Compound	System	Functional	Remark	Ea (from the adsorbed state) [eV]	Energy of the transition state with respect to the infinitely separated reactants [eV]	Reverse barrier from an intermediate [eV]	Overall Ea (max. rise from any state to a later state) [eV]
amorphous SiO2 with 4.1 F per nm²	etch step (*O)3SiF + CH3F(g) → (*O)2SiF2 + *OCH3 (CH3F breaking the Si-O back bond), at the Si that starts bonded to F at 1.56, O at 1.61, O at 1.62 and O at 1.64 Å, whose 1.61 Å bond breaks, 1.45 nm² cell	HSE06-D3(BJ)//r2SCAN+rVV10	r2SCAN+rVV10 missed its lab check on barriers; one patch of a glass that a learned potential made; one site of one small amorphous model; other bonds change too; the surface is metastable, as it has a lower form	2.91	2.60	1.89	2.91